With r2SCAN meta-GGA, we obtain for neutral hydrogen at an interstitial site ($\mathrm{H_{i}}$) in hexagonal LaAl$_{3}$Ge$_{2}$ [P6$_{3}$/mmc, No. 194] (supercell of 48 atoms) a largest atomic shift in the host crystal of 0.070 Å.
With r2SCAN+rVV10, we obtain for a nickel dopant on a chromium site ($\mathrm{Ni_{Cr}}$) in tetragonal Rb$_{2}$CrH$_{5}$ [P4/mmm, No. 123] (substituted fraction x = 1/4) (remark: not the ground state) a net spin magnetisation per cell of 10 μB and a largest atomic spin magnetic moment of 2.498 μB.
With r2SCAN meta-GGA, we obtain for a gold dopant on a platinum site ($\mathrm{Au_{Pt}}$) (site 4 of 4) in monoclinic La$_{7}$RuPt$_{4}$ [Cm, No. 8] (substituted fraction x = 1/12) a cell parameter a of 13.95 Å, a length of lattice vector b of 4.132 Å, a lattice constant c of 12.66 Å, an average bond length at the dopant site (6 nearest neighbors) of 3.060 Å and a ΔV/V (per-atom volumes) of 0.625 %.
Calculations on tetragonal TiTaRuAl$_{5}$ [P4/mmm, No. 123] with PBEsol+DMFT yield a maximum long-time d-shell magnetic moment in the paramagnetic phase of 0.179 μB, a largest instantaneous d-electron local moment of 1.619 μB and a quasiparticle mass enhancement 1/Z of 1.117.
With r2SCAN meta-GGA, we obtain for monoclinic SnSi$_{5}$Ge$_{6}$ [P2, No. 3] a cell parameter a of 5.637 Å, a length of lattice vector b of 5.638 Å and a lattice constant c of 8.905 Å.
Calculations on the (010) surface of monoclinic ordered Cd$_{0.75}$Hg$_{0.25}$Se$_{0.25}$Te$_{0.75}$ [Cm, No. 8] (11.3 Å thick) with r2SCAN meta-GGA yield an ionisation energy of 5.51 eV.
With r2SCAN meta-GGA, we obtain for a neutral Nb vacancy in NbAuAl [P-6m2] (36-atom cell) a density of states N(E) averaged over approximately E$_{F}$ ± 0.4 eV of 0.532 states/eV per atom.
With rVV10, we obtain for monoclinic CoTeI [C2/m, No. 12] (remark: doubtful: the gap is so narrow that the bands may be crossed or inverted) a computed bandgap of 0.08 eV.
With r2SCAN meta-GGA, we obtain for neutral hydrogen at an interstitial site ($\mathrm{H_{i}}$) in tetragonal YHfSb [P4/nmm, No. 129] (supercell of 24 atoms) a largest atomic shift in the host crystal of 0.074 Å.
With DFT (PBEsol), we obtain for Eu substituting for Ba in 2H-BaNiO3 [P63/mmc] (1 in 6) a substitution energy E$_{sub}$ of -0.20 eV.
With PBEsol+SOC, we obtain for an aluminum dopant on a hafnium site ($\mathrm{Al_{Hf}}$) in AlB2-type HfB$_{2}$ [P6/mmm, No. 191] (12.5% Al doping) a density of states N(E) averaged over approximately E$_{F}$ ± 0.4 eV of 0.090 states/eV per atom.
Calculations on HfZrS2Te2 [P2/m] with MACE-MPA-0+D3(BJ) (machine-learned potential) yield a volume of 25.6 Å^3/atom.
With rVV10, we obtain for an aluminum dopant on a tin site ($\mathrm{Al_{Sn}}$) in trigonal TiSnPt$_{2}$Se$_{8}$ [P3m1, No. 156] (substituted fraction x = 1/4) a density of states N(E) averaged over approximately E$_{F}$ ± 0.4 eV of 0.326 states/eV per atom.
Calculations on tetragonal UOSe [P4/nmm, No. 129] with r2SCAN meta-GGA (remark: doubtful) yield a density of states N(E) averaged over approximately E$_{F}$ ± 0.4 eV of 0.721 states/eV per atom and a spin polarization near the Fermi level of 96.90 %.
Calculations on a niobium dopant on a hafnium site ($\mathrm{Nb_{Hf}}$) (site 1 of 2) in rhombohedral CaHf$_{4}$S$_{8}$ [R-3m, No. 166] (substituted fraction x = 1/8) with OFR2 (remark: doubtful: it includes the strain energy of another functional's geometry) yield a substitution energy E$_{sub}$ of 1.61 eV.
With DFT (PBEsol), we obtain for hexagonal TmPtP [P-6m2, No. 187] a volume of 18.6 Å^3/atom.